Calculated properties

r2SCAN+rVV10 gives a single Mg adatom on Si(100)-(2×1), with one OH and one H on each dimer, and every OH on the same side of the row (remark: this method missed its lab check on metal adatoms) an adsorption energy from the free atom, in one structure with a surface group's bond to H opened of -2.338 eV.
r2SCAN meta-GGA gives an O atom (of a hydroxyl; neighbours Ga at 1.99 Å (which has 3 O), Zn at 2.01 Å (4 O), Zn at 2.08 Å (4 O); H at 1.033 Å; 1.03 Å from the defect) at interstitial H (charge -1; as a hydroxyl; nearest metals Ga at 2.4 Å, Zn at 2.5 Å, Zn at 2.5 Å, Zn at 2.7 Å and Zn at 2.7 Å) in amorphous Ga-Zn oxide (Ga:Zn = 1:2) (remark: not checked against measurements; a learned potential made the glass; metals trap two of the electrons, and in HSE06 such forms are almost never as stable as charge +1; includes a lasting rearrangement of the glass; without the cell's charged background, about 0.2 eV higher per unit of positive charge; with the core hole its sign may differ) an initial-state O 1s binding-energy shift (relative to its element's mean in the defect-free film) of 0.67 eV and an initial-state O 1s binding-energy shift (relative to the same atom without the defect) of 1.28 eV.
DFT (PBEsol) predicts that random substitution of tantalum by rhenium in Ta (Im-3m) (defect-to-lattice-site ratio 3.0:100) has a shortest distance from Re to the nearest Re of 2.80 Å, a shortest distance from Re to the nearest Ta of 2.75 Å and a shortest distance from Ta to the nearest Ta of 2.79 Å.
r2SCAN meta-GGA predicts that an O atom (bonded to 3 In; 3.32 Å from the defect) at an O vacancy with one H 2.5 Å away (charge -1; as H on metal; the missing O was bonded to 2 In, 1 Ga and 1 Zn; the metals nearest to the vacant site are In at 1.6 Å, Ga at 1.7 Å, Zn at 2.3 Å, In at 2.6 Å and In at 3.5 Å) in amorphous In-Ga-Zn oxide (In:Ga:Zn = 2:3:1) (remark: not checked against measurements; a learned potential made the glass; metals trap two of the electrons, and in HSE06 such forms are almost never as stable as charge +1; without the cell's charged background, about 0.2 eV higher per unit of positive charge; with the core hole its sign may differ) has an initial-state O 1s binding-energy shift (relative to its element's mean in the defect-free film) of -0.06 eV and an initial-state O 1s binding-energy shift (relative to the same atom without the defect) of 0.33 eV.
HISS gives a single Cl-for-O substitution in an amorphous oxide with cation composition In:Ga:Zn = 1:4:1 (site: O, original neighbors: Ga 1.85 Å, Ga 1.90 Å, Ga 2.13 Å, Zn 2.20 Å, Fermi level: CBM, reference states: ½Cl2 and ½O2) (remark: a learned potential made the glass; not checked against measurements; one site in one model) a formation energy (charge +1) of 3.40 eV and a formation energy (charge -1) of 3.15 eV.
LC-ωPBE-D3(BJ)/SMD//B3LYP-D4 predicts that the reaction NH2OH + GeH(OH)(SiH3)2 → GeH(OH)(ONH2)(SiH3) + SiH4 in aqueous solution (undissociated species, c = 1 mol/L, pure H2O as implicit solvent only) (remark: checked against only a few measurements) has a Gibbs energy of reaction at 25 °C of -16.0 kJ/mol.
transition-state theory on r2SCAN+rVV10 gives the reaction AsH2C(CH3)3(g) → AsHC(CH3)3* + H* (dissociative adsorption; AsHC(CH3)3 goes to the In atom and H to the P atom) at two top atoms that face each other across a trough (bare In and bare P) on pristine (110) facet of InP (calculated in a cell of 1.47 square nanometers) (remark: this method missed its lab check on barriers) a log10 of the rate constant of crossing the barrier in s⁻¹ (from the adsorbed state, 400 °C) of 10.3, a log10 of the rate constant of crossing the barrier in s⁻¹ (from the adsorbed state, 550 °C) of 10.7 and a log10 of the rate constant of crossing the barrier in s⁻¹ (from the adsorbed state, 700 °C) of 11.1.
r2SCAN meta-GGA predicts that substitutional Cu on Ir sites at the IrAl(110)/O-terminated α-quartz SiO2(0001) coincidence interface (1.27 nm² of interface per solute atom, surface cell ratio 10:6, relative rotation 0°, residual SiO2 strain 1.4% / -0.6%) (remark: this method missed its lab check; an idealized interface, with no sites tried inside the SiO2; the partner has distorted; the host has moments that may be an artifact; the conductor would break within itself first; the fracture surfaces are metastable; the bare oxygen-rich face may have a lower form) has a Rice-Wang change in the work of separation per solute atom (negative if embrittling) (solute on the IrAl fracture surface) of 0.19 eV and a change in the work of separation per area (solute on the IrAl fracture surface) of 0.02 J/m².
PBEsol ΔSCF on HSE06 geometries predicts that a Hf atom (bonded to 6 O at 1.94 to 2.44 Å; 2.0 Å from the defect's centre; 3.4 Å into the amorphous HfO2 from the SiO2/HfO2 interface nearest the channel's upper face) at an O vacancy (charge +2; 3.5 Å into the amorphous HfO2 from the SiO2/HfO2 interface nearest the channel's upper face) in a stack of HfO2 on SiO2/Si(110) (remark: atoms' shifts narrowly missed their lab check; one small model of the interface; includes a wider rearrangement of the stack; atoms move off their sites; the defect has rebonded away from its first site; without the defect, a final state kept from drawing electrons into an empty level; a final state kept from drawing electrons into an empty level; the frozen core made Hf's shifts 21% too large in test molecules) has a core-level Hf 4f binding-energy shift (relative to the same atom without the defect) of 0.42 eV, an initial-state part of the Hf 4f shift (relative to the same atom without the defect) of 0.45 eV and a final-state (screening) part of the Hf 4f shift (relative to the same atom without the defect) of -0.03 eV.
r2SCAN+rVV10//rev-vdW-DF2 gives MoH2Cp2 adsorbed on Mo(110) precovered with 6.8 O per nm² (1.75 nm² of surface per periodic cell) (remark: the same calculation in rev-vdW-DF2 missed its lab check on clean surfaces; an adsorbate's ring lies on the surface, and has nearly left its metal; an adsorbed state may be short-lived; it may split as it lands) a change in adsorption energy from the clean surface (positive if weaker) of 0.65 eV.
r2SCAN+rVV10 gives the band of the Si-O stretch of OH bonded to Si (mixed with the wag of SiH2 bonded to N and O; the lower in wavenumber of 2 such; 2 modes per cell) at the reacting site after the step O-SiMe3* + SiH2(NEt2)2 → O-SiH2(NEt2)* + SiMe3(NEt2) (earlier: SiMe3(NMe2) binds at O-H and loses NMe2 as HNMe2) on low-cristobalite SiO2(101) (single-silanol coverage: 4.9 nm⁻²) (cell covering 1.6 square nanometres) (remark: such values missed their lab check in r2SCAN+rVV10; the product may have lower forms) a harmonic wavenumber (intensity-weighted mean) of 913 cm-1.
ωB97M-V/SMD//B3LYP-D4 gives the Si(NH2)2(OH)-N(SiH3)2 + NH4⁺/HF2⁻ reaction in water (Si–N cleavage, silicon nitride cluster model) (explicit solvation by 3 extra waters, 1 molar etchant in preassociated form, associative channel) (remark: this method missed its lab check; the change with temperature is unreliable; probably overstates the barrier, as another protonated group would leave first; another path, with a much lower barrier, may be taken instead; ωB97M-V's Si-N barriers are far below those from measured etch rates) a Gibbs energy barrier at 80 °C (largest rise from the reactants or any minimum reached first) of 82.7 kJ/mol and a log10 of the Eyring rate per bond in s⁻¹ (80 °C, 1 mol/L of preassociated etchant) of 0.6.
transition-state theory on r2SCAN+rVV10 gives an isolated Ag adatom on Al(111) under 3% biaxial compressive strain (remark: not checked against measurements; only a scale, as the barrier is under 3 kT) a rate per path of hopping in the easiest direction (25 °C) of 8.8e+10 s⁻¹, a rate per path of hopping in the easiest direction (100 °C) of 1.5e+11 s⁻¹, a rate per path of hopping in the easiest direction (250 °C) of 2.8e+11 s⁻¹ and a rate per path of hopping in the easiest direction (400 °C) of 3.9e+11 s⁻¹.
r2SCAN ΔSCF on r2SCAN+rVV10 geometries gives a Hf atom (bonded to 3 N and 5 C, and to Ge of the surface) of intact adsorbed HfCp(NMe2)3 on clean (100) surface of germanium with p(2×2) ordering of buckled dimers (surface coverage 0.78 nm⁻²) (remark: not checked against measurements; partly dissociated, with a bond stretched by over 18%; less sure for a transition metal in a compound) an initial-state part of the Hf 4f7/2 shift (relative to Hf bonded to 3 N and 5 C in gaseous HfCp(NMe2)3) of 2.89 eV.
r2SCAN meta-GGA predicts that a Ga atom (bonded to 4 O; 3.32 Å from the defect) at an O vacancy holding one H (charge -1; as H on metal; the missing O was bonded to 2 In, 1 Ga and 1 Zn; nearest metals Zn at 1.8 Å, Ga at 2.0 Å, In at 2.2 Å, In at 2.6 Å and In at 3.3 Å) in amorphous phase of In-Ga-Zn-O with 3:2:1 cation stoichiometry (remark: not checked against measurements; a learned potential made the glass; it may ionize in a larger cell; metals trap two of the electrons, and in HSE06 such forms are almost never as stable as charge +1; includes a lasting rearrangement of the glass; without the cell's charged background, about 0.2 eV higher per unit of positive charge; with the core hole its sign may differ) has an initial-state Ga 1s binding-energy shift (relative to its element's mean in the defect-free film) of -0.08 eV and an initial-state Ga 1s binding-energy shift (relative to the same atom without the defect) of 0.02 eV.
r2SCAN+rVV10 predicts that a polar o-phase (Pca21) HfO2 (001) film with 6 layers of metal ions and vacuum on both sides (polar axis ∥ c, 1×2 cell (52 Å²), F⁻ added on the (+) face and O→F substitution on the (−) face, 1 each per cell) (remark: not checked against measurements; includes the effect of the field from its faces' net charge; rough, as the bare film leaves this phase) has an energy change from the bare film (per pair of charges put on the faces, taking up HF and giving off H2O, negative if favorable) of -0.529 eV.